First-principles data

With HSE06@PBE, we obtain for a neutral missing Mo atom (VMo) in a sheet of MoTe4Br (36 atoms/cell) a computed widest gap in the density of states around E_F of 1.323 eV and a computed energy separation between the highest filled and lowest empty states of 1.323 eV.
Calculations on Co-site Ni (NiCo) in CoMnBe2 (space group #225) (1-in-8 replacement) with PBEsol yield a unit-cell edge length a of 5.250 Å, an avg. dopant–NN distance (8 neighbors) of 2.275 Å and a lattice volume change on a per-atom basis of 0.201 %.
With PBE, we obtain for AlNbTiC (space group #187) a mean density of states in a window of roughly ±0.2 eV centred on E_F of 0.339 states/eV per atom.
When NaBr (Fm-3m) is measured, the band gap is 7.7 eV (single crystal). With HSE06@PBE, we obtain for NaCl-type NaBr a computed bandgap of 5.34 eV.
Calculations on ZnPd2La (space group #194) with PBEsol yield a unit-cell edge length a of 4.402 Å and a c-axis length of 9.393 Å.
With PBE, we obtain for a neutral missing Mo atom (VMo) (site 2 of 2) in MoN (space group #194) (32-atom simulation cell, Mo-rich chemical potentials) a formation energy of -0.09 eV.
Calculations on a neutral missing Si atom (VSi) (site 6 of 8) in IrTi3Hf4Si8 (space group #6) (32 atoms per supercell, pure elements as reference) with PET-OMat-S (machine-learned potential) yield a formation energy of 1.48 eV.
Calculations on a cubic FeVSb(1 1 0) slab (t_film = 4.1 Å) with LDA (remark: doubtful: it includes the strain energy of another functional's geometry) yield a surface energy of 2.05 J/m2.
With PBE, we obtain for a Cd2SeTe(11-20) slab (space group #160) (t_film = 4.5 Å) an ionization energy of 5.51 eV.
With r2SCAN+D3(BJ)-ATM, we obtain for neutral interstitial F (F_i) in theta-Al2O3 (30 atoms/cell) a total spin magnetic moment of the cell of 1 μB and a highest spin moment of any atom of 0.267 μB.
With revPBE, we obtain for O3-MoLiO2 (remark: doubtful: it includes the strain energy of another functional's geometry) an E_form of -1.74 eV per atom.
With PET-OMat-S (machine-learned potential), we obtain for a GaInAs2(0 1 0) slab (space group #8) (t_film = 6.3 Å) a surface energy of 0.50 J/m2.
With PBEsol, we obtain for a CuNd2O4(1 0 0) slab (space group #139) (t_film = 3.9 Å) a net spin moment of 0.71 μB per atom.
Calculations on a neutral He interstitial in Si6Ge5C (space group Cm) (36-atom cell) with LDA yield a computed energy separation between the highest filled and lowest empty states of 0.166 eV.
Calculations on Mo substituting for Mn in L10 MnGa (space group P4/mmm) (under +1.5% of biaxial strain in the (001) plane, 6.25% Mo) with PBE yield a mean density of states in a window of roughly ±0.4 eV centred on E_F of 0.537 states/eV per atom, a degree of spin polarisation around E_F of -26.60 %, a total spin magnetic moment of the cell of 38.46 μB and a highest spin moment of any atom of 2.627 μB.
With PBEsol, we obtain for a neutral missing Ge atom (VGe) in GeSi7 (space group #146) (32-atom simulation cell, Si-rich chemical potentials) a formation energy of 2.61 eV.